HfCdGa₂ [No. 123] was studied in r2SCAN, where its lowest optical phonon at the zone centre (negative if imaginary) equals 100.0 cm⁻¹.

Within PET-OMAD-S+D3(BJ) (machine-learned potential), montroydite (mercury(II) oxide) [No. 62] (under +2.25% shear between [100] and [001]) is found to have a lowest optical phonon at the zone centre (negative if imaginary) of 38.81 cm⁻¹.